According to r2SCAN, CuBiBr4 (I41/a, no. 88) has a theoretical density of 5.94 g cm⁻³, an energy relative to the most stable decomposition products of 71 meV atom⁻¹ and an E_coh per atom of 2.52 eV atom⁻¹.